Computed values

HSE06 gives diffusion of the O self-interstitial along the (001) twin boundary in monoclinic HfO2 (defect charge -2) (remark: the same calculation in r2SCAN missed its lab check; no finite-size charge correction) a diffusion barrier along [100] of 1.09 eV, a diffusion barrier along [010] of 1.09 eV and a minimum migration barrier over directions, relative to the bulk value of 0.85 eV.

ωB97X-D3(BJ) predicts that the protolytic elimination of HI from TaI$_{5}$ + PH$_{3}$ to form Ta(PH$_{2}$)I$_{4}$ in the gas phase has a r(Ta–P) for the bond formed in the first product of 2.44 angstrom, a Mayer bond index for the Ta-P bond formed in the first product of 1.24, a Ta Hirshfeld charge (first product) of 0.31 e, a d(H–I) of the new bond in the second product of 1.61 angstrom and a MBO of the newly formed H–I bond in product 2 of 0.99.

HSE06 predicts that the N interstitial in monoclinic zirconia (μ$_{tot}$(q = -1) = 0 μB, μ$_{tot}$(q = -2) = 1 μB) (remark: a lower electronic state was found; one charge is never the lowest (negative U); one vibration describes it poorly; such values missed their lab check) has a Huang–Rhys factor in charge state -1, starting from the geometry of charge state -2 of 74, an effective vibrational energy ħΩ of the charge -1 state along the -1/-2 configuration coordinate of 43 meV and an effective vibrational energy ħΩ of the charge -2 state along the -1/-2 configuration coordinate of 32 meV.

HISS predicts that an oxygen vacancy close to the interface between amorphous SiO$_{2}$ and (010) β-Ga$_{2}$O$_{3}$ (5.8 Å into the amorphous SiO2 from interface 1, at a site bonded to 2 Si, Fermi level at the VBM of β-Ga2O3, against O2 molecules) (remark: one site in one model; not checked against measurements) has a formation energy, charge state +1 of 3.43 eV and a formation energy, charge state 0 of 5.90 eV.

rev-vdW-DF2 predicts that the reaction Si2Cl6* → 2 SiCl3* on Si-terminated tetragonal MoSi2(112) precovered with 16.9 Si per nm² (lateral cell area: 1.24 nm²) (remark: this method missed its lab check on clean surfaces' barriers; the layer has a lower arrangement that the search missed; the surface itself rearranges; counts from the reactant's rearranged layer; a lower path, on which other bonds change too, may exist; DFT didn't follow the whole path) has a transition-state energy referenced to the vapour-phase reactant of 0.09 eV.

r2SCAN ΔSCF on r2SCAN+rVV10 geometries predicts that a C atom (in C2H6N; bonded to 3 H and N; C-N 1.46 Å) of reacted W(NtBu)2(NMe2)2 (split into C10H24N3W (on Al and N) and C2H6N (on Al)) on pristine AlN(10$\bar{1}$0) (coverage 0.59 × 10¹⁴ cm⁻²) (remark: its lab check passed, but had no case like this; other products may be lower) has a C 1s binding energy (referenced to the vacuum level of the adsorbate-free surface, calibrated to one measured line) of 289.82 eV.

r2SCAN gives the C interstitial in cubic tungsten [Pm$\bar{3}$n] (C in its ground-state site, adjacent to 5 W, carbon reference state: diamond) (remark: this method missed its lab check on heats of solution) an E$_{sol}$ (no ZPE) of 1.92 eV.

RPBE predicts that W diffusion along the Σ3 (110) twist grain boundary in bcc Mo (remark: the same calculation in r2SCAN missed its lab check) has a total activation energy for diffusion along [1$\bar{1}$2] of 3.69 eV, a total activation energy for diffusion along [1$\bar{1}$$\bar{1}$] of 3.53 eV, an activation energy difference relative to bulk diffusion, along the easiest direction of -0.68 eV and a ΔQ + E$_{seg}$ for the direction of lowest activation energy, with ΔQ = Q$_{gb}$ − Q$_{bulk}$ of -0.67 eV.

PBEsol gives Zn-site Si in zinc telluride (charge q = 0, off-site relaxation of Si, quasi-interstitial beside the vacant site) a distance r(Si–Te) to the 3 nearest Te atoms adjacent to Si or to its site before relaxation of 2.69 angstrom, a longitudinal force constant between Si and each of the 3 nearest Te atoms neighboring it or its starting site of 3.7 eV/Å², a distance r(Si–Zn) to the 3 nearest Zn atoms adjacent to Si or to its site before relaxation of 3.04 angstrom, a longitudinal force constant between Si and each of the 3 nearest Zn atoms neighboring it or its starting site of 0.7 eV/Å², a d(Si–Te) for the 4th closest Te atom among the neighbours of Si and of its initial site of 4.23 angstrom and a Si–Te bond-stretching force constant (4th closest Te atom among the neighbours of Si and of its original site) of 0.1 eV/Å².

r2SCAN predicts that an In atom (bonded to 5 O and 1 H; to 6 O without the defect; 2.36 Å from the defect) at an O vacancy with one H 3.6 Å away (charge -1; as H on metal; the missing O was bonded to 3 In and 1 Ga; the metals nearest to the vacant site are Ga at 1.3 Å, In at 1.7 Å, In at 2.6 Å, In at 2.6 Å and In at 3.7 Å) in amorphous In-Ga oxide (In:Ga = 3:1) (remark: such values missed their lab check, which had only other elements; a learned potential made the glass; metals trap two of the electrons, and in HSE06 such forms are almost never as stable as charge +1) has a ¹¹⁵In quadrupole coupling C_Q (eQV_zz/h) of 168 MHz and an electric-field-gradient (EFG) asymmetry η of 0.48.

r2SCAN predicts that an O atom (of a hydroxyl; neighbours Ga at 1.89 Å (which has 5 O), Ga at 2.05 Å (5 O); H at 1.001 Å; 1.0 Å from the defect) at interstitial H (charge +1; as a hydroxyl; nearest metals Ga at 2.4 Å, Ga at 2.4 Å, Zn at 2.6 Å, Zn at 2.7 Å and In at 2.8 Å) in amorphous In-Ga-Zn oxide (In:Ga:Zn = 1:2:1) (remark: not checked against measurements; a learned potential made the glass; without the cell's charged background, about 0.2 eV higher per unit of positive charge; with the core hole its sign may differ) has an initial-state O 1s core-level binding energy shift relative to the O average in the defect-free film of 0.69 eV and an initial-state O 1s core-level shift (CLS) from the same atom's binding energy in the pristine structure of 1.06 eV.

r2SCAN+rVV10 gives a regular Al-O bond near the interface of amorphous Al2O3 on monolayer MoS2 (2.1 Å into the amorphous Al2O3 from interface 1, total charge 0, reaction: Al-O + H2 → Al-H + H-O) (remark: one path at one site in one model; may include a change elsewhere in the stack; the end differs between HSE06 and r2SCAN; not checked against measurements) an energy of the final state with respect to the neutral site plus free H$_{2}$ of 2.06 eV.